Calculated properties

1. theta-Al2O3, vacancy-nitrogen pair (VAl–NO), charge 0, spin 1, on the Al site with 4 O at a mean 1.77 Å and the O site with 3 Al at a mean 1.83 Å, about Cs symmetry, nucleus: Al with 6 O at 1.89 to 1.98 Å, part of the defect, 3.75 Å from the atom with the most spin: r²SCAN on HSE06 geometries ²⁷Al C_Q 6.70 MHz, ∫(ρ↑ − ρ↓) dV over the atom's Voronoi cell 0.000 electrons
2. 2H-AlN, substitutional chromium on the aluminum site (CrAl), charge +1, spin 1, about C3v symmetry, nucleus: Al with 4 N at 1.87 to 1.94 Å, 3.07 Å from the atom with the most spin, mean of 3 alike: PBEsol on HSE06 geometries ²⁷Al C_Q 6.19 MHz, ∫(ρ↑ − ρ↓) dV over the atom's Voronoi cell 0.006 electrons